DFT results

* Ba3Sr3Sb2N2 in P63/mmc, C on N's site: r2SCAN+rVV10 with HSE06 band edges N_unpaired (q = +2) 1, N_unpaired (q = 0) 1, N_unpaired (q = -1) 0.00
* CaSc2S4 in Pnma, Co on Sc's site, site 4c at 0.09 0.25 0.9: r2SCAN with HSE06 band edges N_unpaired (q = +1) 1, N_unpaired (q = 0) 0.00, N_unpaired (q = -1) 3, N_unpaired (q = -2) 2
* sphalerite ZnSe, cobalt on the zinc site: r2SCAN with HSE06 band edges (remark: further charges may be stable) N_unpaired (q = 0) 3, N_unpaired (q = -1) 2
* PdTa2S6 in No. 12, tantalum interstitial: r2SCAN+rVV10 with HSE06 band edges (remark: further charges may be stable) N_unpaired (q = +4) 1, N_unpaired (q = +2) 1
* ScSr3P3 in No. 14, magnesium on the scandium site: r2SCAN+rVV10 with HSE06 band edges N_unpaired (q = +3) 0.00, N_unpaired (q = 0) 1, N_unpaired (q = -1) 0.00
* wurtzite ZnO in No. 186, nitrogen on the oxygen site: r2SCAN with HSE06 band edges N_unpaired (q = +1) 2, N_unpaired (q = 0) 1, N_unpaired (q = -1) 0.00
* ScKO2 in No. 166, zirconium on the scandium site: r2SCAN with HSE06 band edges (remark: further charges may be stable) N_unpaired (q = +1) 0.00, N_unpaired (q = 0) 1
* wurtzite-stannite CdCu2SiS4, fluorine on the sulfur site, 4b site (0.22, 0.84, 0.87): r2SCAN with HSE06 band edges N_unpaired (q = +1) 0.00, N_unpaired (q = 0) 1, N_unpaired (q = -1) 0.00
* NbCuS3 in No. 62, chlorine on the sulfur site, on the 4c site with fractional coordinates (0.42, 0.25, 0.1): r2SCAN with HSE06 band edges (remark: further charges may be stable) N_unpaired (q = +1) 0.00, N_unpaired (q = 0) 1
* PtP2S6 in C2, N on S's site, site 4c at 0.24 -0.0 0.76: r2SCAN+rVV10 with HSE06 band edges (remark: further charges may be stable) N_unpaired (q = 0) 1, N_unpaired (q = -1) 0.00
* Sr2Zn2O2SeS in P3m1, Fe on Zn's site, site 1c at 2/3 1/3 0.26: r2SCAN with HSE06 band edges N_unpaired (q = +1) 5, N_unpaired (q = 0) 4, N_unpaired (q = -1) 3
* Sr2RhSbO6 in P21/c, Sr on Rh's site: r2SCAN with HSE06 band edges (remark: further charges may be stable) N_unpaired (q = 0) 1, N_unpaired (q = -1) 0.00
* SiO2 in C2221, N on O's site, site 4b at 0 0.15 0.25: r2SCAN with HSE06 band edges N_unpaired (q = +1) 2, N_unpaired (q = 0) 1, N_unpaired (q = -1) 0.00
* Mo4BiCs5O16 in No. 15, bismuth-on-molybdenum antisite, on the 8f position with (x, y, z) = (0.21, 0.31, 0.64): r2SCAN with HSE06 band edges N_unpaired (q = +3) 2, N_unpaired (q = +2) 1, N_unpaired (q = +1) 0.00, N_unpaired (q = 0) 1, N_unpaired (q = -1) 0.00
* AuRbBr4 in No. 14, vacancy on the gold sublattice: r2SCAN+rVV10 with HSE06 band edges N_unpaired (q = +1) 0.00, N_unpaired (q = 0) 1, N_unpaired (q = -1) 0.00
* ScGeSbO6 in No. 102, tungsten on the antimony site: r2SCAN with HSE06 band edges N_unpaired (q = +1) 0.00, N_unpaired (q = 0) 1
* akimotoite (MgSiO3) in No. 148, aluminum on the magnesium site: r2SCAN with HSE06 band edges (remark: further charges may be stable) N_unpaired (q = +1) 0.00, N_unpaired (q = 0) 1
* brannerite-type V2CdO6, oxygen interstitial: r2SCAN with HSE06 band edges N_unpaired (q = +4) 0.00, N_unpaired (q = +3) 1, N_unpaired (q = +2) 0.00, N_unpaired (q = +1) 1, N_unpaired (q = 0) 0.00, N_unpaired (q = -2) 0.00
* c-In2O3, barium on the indium site, site at 0 0 0, multiplicity 8, Wyckoff letter a: r2SCAN with HSE06 band edges N_unpaired (q = +2) 1, N_unpaired (q = 0) 1, N_unpaired (q = -1) 0.00
* BiAg3O3 in No. 80, nitrogen on the oxygen site, 8b site (0.04, 0.91, 0.66): r2SCAN with HSE06 band edges N_unpaired (q = 0) 1, N_unpaired (q = -1) 0.00
* wollastonite (CaSiO3) in P-1, Ca vacancy, site 2i at 0.03 0.25 0.01: r2SCAN with HSE06 band edges N_unpaired (q = -1) 1, N_unpaired (q = -2) 0.00
* LiC2O2 in C2/m, C vacancy, site 4i at 0.36 0 0.33: r2SCAN with HSE06 band edges N_unpaired (q = +1) 1, N_unpaired (q = 0) 0.00, N_unpaired (q = -1) 1
* MoO3 in Pna21, Sb on Mo's site: r2SCAN with HSE06 band edges N_unpaired (q = +3) 0.00, N_unpaired (q = +2) 1, N_unpaired (q = +1) 0.00, N_unpaired (q = -1) 0.00
* orthorhombic SiP2 in No. 55, vacancy on the phosphorus sublattice, at (x, y, z) = (0.17, 0.3, 0), Wyckoff 4g: r2SCAN+rVV10 with HSE06 band edges (remark: further charges may be stable) N_unpaired (q = +1) 0.00, N_unpaired (q = 0) 1, N_unpaired (q = -1) 0.00
* Mo3InLiO8 in No. 156, fluorine on the oxygen site, 3d position, fractional coordinates 0.16, 0.84, 0.78: r2SCAN with HSE06 band edges (remark: further charges may be stable) N_unpaired (q = +1) 0.00, N_unpaired (q = 0) 1
* ferroelectric orthorhombic ZrO2, fluorine in an interstitial position: r2SCAN with HSE06 band edges N_unpaired (q = +2) 1, N_unpaired (q = +1) 0.00, N_unpaired (q = -1) 0.00
* Mg4Sb2O9 in No. 165, fluorine on the oxygen site, at (x, y, z) = (0.03, 0.35, 0.91), Wyckoff 12g: r2SCAN with HSE06 band edges N_unpaired (q = +1) 0.00, N_unpaired (q = 0) 1, N_unpaired (q = -1) 0.00
* Cu3PSe2S2 in No. 31, selenium interstitial: r2SCAN with HSE06 band edges (remark: further charges may be stable) N_unpaired (q = +1) 1, N_unpaired (q = 0) 0.00
* GeS2 in No. 122, phosphorus on the sulfur site: r2SCAN with HSE06 band edges N_unpaired (q = +3) 0.00, N_unpaired (q = +1) 0.00, N_unpaired (q = 0) 1, N_unpaired (q = -1) 0.00
* Li2MgBr4 in Cmmm, Mg vacancy: r2SCAN with HSE06 band edges N_unpaired (q = +2) 0.00, N_unpaired (q = +1) 1, N_unpaired (q = 0) 0.00, N_unpaired (q = -1) 1, N_unpaired (q = -2) 0.00
* ordered ZrSe1.5S0.5 in No. 31, vacancy on the sulfur sublattice: r2SCAN+rVV10 with HSE06 band edges (remark: further charges may be stable) N_unpaired (q = +2) 0.00, N_unpaired (q = +1) 1, N_unpaired (q = 0) 0.00
* Pd3Nb2Se8 in No. 55, chromium on the niobium site: r2SCAN with HSE06 band edges N_unpaired (q = 0) 1, N_unpaired (q = -1) 2